Calculated properties

Calculations on Cr$_{5}$W$_{2}$ in C2/m with DFT-PBEsol yield a Debye temperature from elastic constants of 477.2 K.